Simulation summary

aluminum arsenide (AlAs), defect pair of Te substituting for As and C substituting for As (TeAs–CAs), charge state 0, Cs symmetry by HSE06 at r²SCAN's lattice (remark: further local modes may be missing) → C–Al separation averaged over 4 neighbours of the defect's carbon atom (64-site supercell, single-k-point sampling) 2.019 Å